Simulation summary

reactant adduct in the vapor-phase ligand-exchange step Ga(CH3)3 + AlH(CH3)2 → GaH(CH3)2 + Al(CH3)3, multiplicity: singlet by PW6B95-D3(BJ)//ωB97X-D3(BJ) (remark: not checked against measurements) => relative enthalpy ΔH at 298 K (isolated reactants taken as zero) -61.9 kJ/mol
intermediate of the gas-phase silylation Ir(acac)(cod) + Si2H6 → Ir(SiH3)(cod) + SiH3OC(CH3)(CHC(CH3)(O)), singlet, whose only reacting bonds are the old Ir-O and the new Ir-Si; acac: acetylacetonate, cod: 1,5-cyclooctadiene by PW6B95-D3(BJ)//ωB97X-D3(BJ) (remark: not checked against measurements) => relative enthalpy ΔH at 298 K (isolated reactants taken as zero) -74.3 kJ/mol
reactant complex (RC) for the ligand-exchange reaction RhCl(CO)2 + SiH3N(CH3)2 → Rh(N(CH3)2)(CO)2 + SiH3Cl in the gas phase, multiplicity: singlet by PBE0-D3(BJ)//ωB97X-D3(BJ) (remark: not checked against measurements) => relative enthalpy ΔH at 298 K (isolated reactants taken as zero) -131.2 kJ/mol
the reactant complex of the gas-phase ligand exchange Pt(CH3)2(cod) + BH3 → PtH(CH3)(cod) + BH2CH3, singlet; cod: 1,5-cyclooctadiene by PW6B95-D3(BJ)//ωB97X-D3(BJ) (remark: not checked against measurements) => relative enthalpy ΔH at 298 K (isolated reactants taken as zero) -43.8 kJ/mol
post-reaction complex for the gas-phase ligand metathesis WCl6 + Al(C2H5)3 → W(C2H5)Cl5 + Al(C2H5)2Cl, multiplicity: singlet by PBE0-D3(BJ)//ωB97X-D3(BJ) (remark: not checked against measurements) => relative enthalpy ΔH at 298 K (isolated reactants taken as zero) -133.8 kJ/mol
oxidative-addition intermediate for IrCl(CO)2(g) + H2(g) → IrH2Cl(CO)2(g), singlet state, old and new bonds both present by PBE0-D3(BJ)//ωB97X-D3(BJ) (remark: not checked against measurements) => relative enthalpy ΔH at 298 K (isolated reactants taken as zero) -42.5 kJ/mol
the reactant complex of the gas-phase abstraction CuCl + CH3 → Cu + CH3Cl, doublet by PBE0-D3(BJ)//ωB97X-D3(BJ) (remark: not checked against measurements) => relative enthalpy ΔH at 298 K (isolated reactants taken as zero) -122.6 kJ/mol
reactant complex of the gas-phase reaction MoH2Cp2 + B(OH)(OSiH3)2 → MoH(OB(OSiH3)2)Cp2 + H2, singlet; second reactant: a molecular model of boron's hydroxyl; surface modeled: silica by PBE0-D3(BJ)//ωB97X-D3(BJ) (remark: not checked against measurements) => relative enthalpy ΔH at 298 K (isolated reactants taken as zero) -37.4 kJ/mol
reactant complex of the gas-phase ligand exchange Rh(MeCp)(chd) + AlH3 → RhH(chd) + AlH2(MeCp), singlet; chd: 1,3-cyclohexadiene by r²SCAN-D4//ωB97X-D3(BJ) (remark: not checked against measurements) => relative enthalpy ΔH at 298 K (isolated reactants taken as zero) -51.4 kJ/mol
the product complex of the gas-phase ligand exchange Ir(acac)(CO)2 + SiH3N(CH3)2 → Ir(N(CH3)2)(CO)2 + SiH3OC(CH3)(CHC(CH3)(O)), singlet; acac: acetylacetonate by PBE0-D3(BJ)//ωB97X-D3(BJ) (remark: not checked against measurements) => relative enthalpy ΔH at 298 K (isolated reactants taken as zero) 70.8 kJ/mol
pre-reactive complex of the abstraction ZrCl4 + SiH3 → ZrCl3 + SiH3Cl in the gas phase, doublet state by r²SCAN-D4//ωB97X-D3(BJ) (remark: not checked against measurements) => relative enthalpy ΔH at 298 K (isolated reactants taken as zero) -22.8 kJ/mol
product complex of the gas-phase ligand exchange Ir(hfac)(CO)2 + AlH3 → IrH(CO)2 + AlH2(hfac), singlet; hfac: hexafluoroacetylacetonate by r²SCAN-D4//ωB97X-D3(BJ) (remark: not checked against measurements) => relative enthalpy ΔH at 298 K (isolated reactants taken as zero) -283.6 kJ/mol
product complex for the gas-phase silylation reaction HfF4 + Si2H6 → Hf(SiH3)F3 + SiH3F, multiplicity: singlet by ωB97M-V//ωB97X-D3(BJ) (remark: not checked against measurements) => relative enthalpy ΔH at 298 K (isolated reactants taken as zero) 50.3 kJ/mol
reactant adduct in the vapor-phase ligand-exchange step Si(OCH3)4 + AlH3 → SiH(OCH3)3 + AlH2(CH3O), multiplicity: singlet by PW6B95-D3(BJ)//ωB97X-D3(BJ) (remark: not checked against measurements) => relative enthalpy ΔH at 298 K (isolated reactants taken as zero) -97.5 kJ/mol
reactant complex of the gas-phase abstraction Ir(MeCp)(chd) + H → Ir(cyclo[C(CH2)CHCHCHCH])(chd) + H2, doublet; chd: 1,3-cyclohexadiene by PW6B95-D3(BJ)//ωB97X-D3(BJ) (remark: not checked against measurements) => relative enthalpy ΔH at 298 K (isolated reactants taken as zero) 2.6 kJ/mol
intermediate of the gas-phase reaction Al(CH3)3 + Si(OH)3(Si(OH)3) → Al(Si(OH)3)(CH3)2 + Si(OH)3(CH3), singlet, whose only reacting bonds are the old Si-Si and the new Si-C; second reactant: a molecular model of an oxygen vacancy, which is an Si-Si bond; surface modeled: silica by PW6B95-D3(BJ)//ωB97X-D3(BJ) (remark: not checked against measurements) => relative enthalpy ΔH at 298 K (isolated reactants taken as zero) -89.8 kJ/mol